Simulation summary

- Ti2NbSn (Fm-3m): DFT (PBEsol) theoretical band gap 0.00 eV